At the HSE06 level, the (0 0 1) face of Ca₂RhF₈ in C2/m (4.2 Å film) shows a calculated energy band gap of 2.39 eV.

According to GGA-PBEsol, the (1 0 0) face of nickel(II) telluride in I4/m (13.6 Å film) has a DOS within ~0.2 eV of E_F of 0.521 states/eV per atom.

At the r²SCAN level, Co₂NiAl₄ in R3m shows a formation energy from the elements of -0.23 eV/atom.

According to r²SCAN, the (100) surface of LaPt2Ge in Pnma (3.8 Å film) has a ⟨d_NN⟩ of 2.624 Å, a film thickness (nucleus to nucleus) of 2.544 Å and a shortest interatomic distance of 2.535 Å.

According to GGA-PBEsol, the (10-10) face of RuAl₆Si₂ in P-62m (17.5 Å film) has an E_surf of 1.03 J/m².

According to GGA-PBEsol, MgVN₂ in R-3m has a DOS within ~0.2 eV of E_F of 0.572 states/eV per atom, a mean magnitude of the group velocity on the Fermi surface of 2.949 10⁵ m/s, an electron spin polarization in an energy window around E_F of 8.60 %, a shear modulus (VRH average) of 169.1 GPa, a VRH Young's modulus of 406.7 GPa and a C11 of 468.7 GPa.

According to GGA-PBEsol, In_Ag in DyAgCu₄ in F-43m (1 in 4) (remark: doubtful) has a DOS within ~0.4 eV of E_F of 1.175 states/eV per atom.

According to OFR2, the (100) surface of In3Al2PAs4 in Imm2 (4.1 Å film) has an ionization potential of 5.29 eV.